| compound | space group | system | theory | remark | result |
|---|---|---|---|---|---|
| RuScCa2O6 | Fm-3m, no. 225 | - | DFT (LDA) | not the ground state | electronic density of states near the Fermi level (within about 0.2 eV) 0.505 states/eV per atom; DOS spin polarization near EF 5.10 %; largest local magnetic moment (spin contribution) 0.718 Bohr magnetons |
| rock-salt CdO | - | +2.4% (001) biaxial strain, out-of-plane dimension fixed | SCAN | - | electronic density of states near the Fermi level (within about 0.2 eV) 0.102 states/eV per atom; strain-induced change in total energy 14.10 meV per atom; average in-plane normal stress (+ tensile, − compressive) 6.812 GPa |
| NbTiCN | P-3m1, no. 164 | keeping the TiMoCN lattice | DFT-PBEsol | - | electronic density of states near the Fermi level (within about 0.2 eV) 0.423 states/eV per atom |
| RuWMo4 | P4/mmm, no. 123 | keeping the Ta4WRu lattice | HSE12s | - | electronic density of states near the Fermi level (within about 0.2 eV) 0.717 states/eV per atom |
| La2SbTe | R3m, no. 160 | - | DFT-PBEsol | - | electronic density of states near the Fermi level (within about 0.2 eV) 0.712 states/eV per atom; mean Fermi velocity ⟨vF⟩ 3.056 10⁵ m/s; VRH shear modulus G 26.98 GPa; modulus of elasticity (Hill average) 69.88 GPa; single-crystal elastic constant C11 78.70 GPa; single-crystal elastic constant C12 37.80 GPa |
| CuRu4Ta3 | Pmmm, no. 47 | under uniaxial strain of +3% in the [001] direction | rev-vdW-DF2 | - | electronic density of states near the Fermi level (within about 0.2 eV) 0.356 states/eV per atom |
| BAl2P3 | Immm | - | r2SCAN+rVV10 | - | electronic density of states near the Fermi level (within about 0.2 eV) 0.348 states/eV per atom |
| NbHf2Sb | P4/mmm, no. 123 | - | rSCAN | - | electronic density of states near the Fermi level (within about 0.2 eV) 0.578 states/eV per atom; mean Fermi velocity ⟨vF⟩ 4.508 10⁵ m/s |